| Formula | Symmetry | System | Theory | Remark | Highest zone-center phonon [cm-1] |
|---|---|---|---|---|---|
| Zr6GaN | R-3 | - | MACE-MPA-0 (machine-learned potential) | without LO-TO splitting | 457 |
| FeCu7 | Fm-3m | - | HISS | not the ground state; without LO-TO splitting | 258 |
| HfTi2Zn3 | P4/mmm | - | SOGGA11 | without LO-TO splitting | 226 |
| Ge4HfNi2Ti | P4mm | - | HSE06 | without LO-TO splitting | 273 |
| AsIn2P | P4/mmm | - | PET-MAD-S 1.6 (machine-learned potential) | without LO-TO splitting | 212 |
| N2OZr2 | I4/mmm | (100) plane strained biaxially by +1% | PBEsol | without LO-TO splitting | 737 |
| AlIn4N4Sb | R3m | - | PET-MAD-S 1.6 (machine-learned potential) | without LO-TO splitting | 756 |
| HfNiRhZn | I-4m2 | - | PET-OMat-S (machine-learned potential) | without LO-TO splitting | 191 |
| Pb2HgZn2Se5 | R3m | - | SevenNet-l3i5 (machine-learned potential) | without LO-TO splitting | 185 |
| Au2PtTi3 | P4/mmm | - | MACE-MPA-0 (machine-learned potential) | without LO-TO splitting | 197 |
| C5H7N3O3 | P21/c | - | r2SCAN+D3(BJ) | without LO-TO splitting | 3234 |
| HfPd2In | P4/mmm | +1.6% biaxial strain in the (001) plane, other dimensions held | MACE-MPA-0 (machine-learned potential) | without LO-TO splitting | 145 |